First-principles data

Task: estimate the r²SCAN result for orthorhombic Sc3GeSe2 (Immm, no. 71).
Answer: phonon-limited resistivity at room temperature along the most conductive direction (r2SCAN) 17.61 μΩ·cm, ρ_max/ρ_min over crystal directions in r2SCAN 1.22, r2SCAN electron-phonon resistivity at 77 K in the Ziman approximation 2.29 μΩ·cm, temperature coefficient of resistivity (TCR) due to electron-phonon scattering at room temperature, calculated with r2SCAN 0.378 % per K, Drude relaxation time at room temperature 15.9 fs and plasma energy ħω_p (r2SCAN) 3.95 eV

Task: estimate the r²SCAN result for tetragonal V3B4 (P42/nmc, no. 137).
Answer: phonon-limited resistivity at room temperature along the most conductive direction (r2SCAN) 12.44 μΩ·cm

Task: estimate the r²SCAN result for LuNi2Cu2Be (Cmmm).
Answer: phonon-limited resistivity at room temperature along the most conductive direction (r2SCAN) 8.03 μΩ·cm, ρ_max/ρ_min over crystal directions in r2SCAN 1.55, r2SCAN electron-phonon resistivity at 77 K in the Ziman approximation 1.42 μΩ·cm, temperature coefficient of resistivity (TCR) due to electron-phonon scattering at room temperature, calculated with r2SCAN 0.384 % per K, r2SCAN Drude scattering time τ at room temperature 17.2 fs and plasma energy ħω_p (r2SCAN) 5.28 eV

Task: estimate the r²SCAN result for trigonal LiSrCu2Sb2 (P-3m1, no. 164).
Answer: phonon-limited resistivity at room temperature along the most conductive direction (r2SCAN) 22.33 μΩ·cm, ρ_max/ρ_min over crystal directions in r2SCAN 1.94, r2SCAN electron-phonon resistivity at 77 K in the Ziman approximation 5.17 μΩ·cm, temperature coefficient of resistivity (TCR) due to electron-phonon scattering at room temperature, calculated with r2SCAN 0.350 % per K, r2SCAN Drude scattering time τ at room temperature 14.7 fs and plasma energy ħω_p (r2SCAN) 3.54 eV

Q: What does r²SCAN give for cubic NiAlSi (F-43m, no. 216)?
A: The phonon-limited resistivity at room temperature along the most conductive direction (r2SCAN) is 6.72 μΩ·cm, the ρ_max/ρ_min over crystal directions in r2SCAN is 1.00, the r2SCAN electron-phonon resistivity at 77 K in the Ziman approximation is 0.57 μΩ·cm, the temperature coefficient of resistivity (TCR) due to electron-phonon scattering at room temperature, calculated with r2SCAN is 0.413 % per K, the r2SCAN Drude scattering time τ at room temperature is 13.4 fs and the plasma energy ħω_p (r2SCAN) is 7.36 eV.

Q: What does r²SCAN give for hexagonal SrCo2Al9 (P6/mmm, no. 191)?
A: The phonon-limited resistivity at room temperature along the most conductive direction (r2SCAN) is 8.05 μΩ·cm, the ρ_max/ρ_min over crystal directions in r2SCAN is 2.02, the r2SCAN electron-phonon resistivity at 77 K in the Ziman approximation is 1.31 μΩ·cm, the temperature coefficient of resistivity (TCR) due to electron-phonon scattering at room temperature, calculated with r2SCAN is 0.398 % per K, the r2SCAN Drude scattering time τ at room temperature is 36.3 fs and the plasma energy ħω_p (r2SCAN) is 3.33 eV.

Q: What does r²SCAN give for trigonal Sc4Nb5C4N5 (P-3m1, no. 164)?
A: The phonon-limited resistivity at room temperature along the most conductive direction (r2SCAN) is 62.47 μΩ·cm, the ρ_max/ρ_min over crystal directions in r2SCAN is 1.83, the r2SCAN electron-phonon resistivity at 77 K in the Ziman approximation is 10.75 μΩ·cm, the temperature coefficient of resistivity (TCR) due to electron-phonon scattering at room temperature, calculated with r2SCAN is 0.392 % per K, the r2SCAN Drude scattering time τ at room temperature is 4.4 fs and the plasma energy ħω_p (r2SCAN) is 3.90 eV.

Q: What does r²SCAN give for tetragonal thorium tetraboride (P4/mbm, no. 127)?
A: The phonon-limited resistivity at room temperature along the most conductive direction (r2SCAN) is 6.32 μΩ·cm, the ρ_max/ρ_min over crystal directions in r2SCAN is 2.12, the ρph(77 K) from Ziman's resistivity formula is 0.74 μΩ·cm, the temperature coefficient of resistivity (TCR) due to electron-phonon scattering at room temperature, calculated with r2SCAN is 0.541 % per K, the r2SCAN Drude scattering time τ at room temperature is 20.8 fs and the plasma energy ħω_p (r2SCAN) is 4.91 eV.

Q: What does r²SCAN give for rhombohedral RuRh3Be16Al4 (R3m, no. 160)?
A: The phonon-limited resistivity at room temperature along the most conductive direction (r2SCAN) is 19.46 μΩ·cm, the ρ_max/ρ_min over crystal directions in r2SCAN is 1.12, the r2SCAN electron-phonon resistivity at 77 K in the Ziman approximation is 0.92 μΩ·cm, the temperature coefficient of resistivity (TCR) due to electron-phonon scattering at room temperature is 0.530 % per K, the r2SCAN Drude scattering time τ at room temperature is 34.2 fs and the plasma energy ħω_p (r2SCAN) is 2.66 eV.

Q: What does r²SCAN give for tetragonal CaCu9Zn4 (I4/mcm, no. 140)?
A: The phonon-limited resistivity at room temperature along the most conductive direction (r2SCAN) is 8.59 μΩ·cm, the ρ_max/ρ_min over crystal directions in r2SCAN is 1.55, the r2SCAN electron-phonon resistivity at 77 K in the Ziman approximation is 1.97 μΩ·cm, the temperature coefficient of resistivity (TCR) due to electron-phonon scattering at room temperature, calculated with r2SCAN is 0.355 % per K, the r2SCAN Drude scattering time τ at room temperature is 15.1 fs and the plasma energy ħω_p (r2SCAN) is 5.37 eV.

Task: estimate the r²SCAN result for Lu2BC2 (I4/mmm).
Answer: phonon-limited resistivity at room temperature along the most conductive direction (r2SCAN) 12.69 μΩ·cm, ρ_max/ρ_min over crystal directions in r2SCAN 3.05, r2SCAN electron-phonon resistivity at 77 K in the Ziman approximation 2.55 μΩ·cm, temperature coefficient of resistivity (TCR) due to electron-phonon scattering at room temperature, calculated with r2SCAN 0.448 % per K, r2SCAN Drude scattering time τ at room temperature 12.2 fs and plasma energy ħω_p (r2SCAN) 4.18 eV

Task: estimate the r²SCAN result for tetragonal Ti6Os5Cd (P4/mmm, no. 123).
Answer: phonon-limited resistivity at room temperature along the most conductive direction (r2SCAN) 20.04 μΩ·cm, ρ_max/ρ_min over crystal directions in r2SCAN 5.81, r2SCAN electron-phonon resistivity at 77 K in the Ziman approximation 3.62 μΩ·cm, temperature coefficient of resistivity (TCR) due to electron-phonon scattering at room temperature, calculated with r2SCAN 0.378 % per K, r2SCAN Drude scattering time τ at room temperature 23.6 fs and plasma energy ħω_p (r2SCAN) 2.74 eV